Simulation summary

- Ruddlesden-Popper Ba4Hf3O10, (001) film at +2% biaxial strain, space group I4/mmm: r²SCAN+rVV10 (remark: not checked against measurements; functionals give different space groups) strain energy relative to the unstrained cell 206.5 meV per formula unit, average in-plane normal stress (positive in tension) 6.1 GPa